Computed values

According to r²SCAN+rVV10, LaCCl (C2/m, No. 12) has a theoretical Eg (freestanding monolayer) of 0.00 eV.
According to rev-vdW-DF2, HSi2O3Br (P1) has a theoretical Eg (freestanding monolayer) of 5.69 eV.
At the r²SCAN+D4 level, ZrH₄Si₂O₄ (P4̄m2, No. 115) shows a theoretical Eg (freestanding monolayer) of 5.74 eV.
According to vdW-DF3-opt2, LuHCl (R3̄m, No. 166) has a theoretical Eg (freestanding monolayer) of 0.00 eV.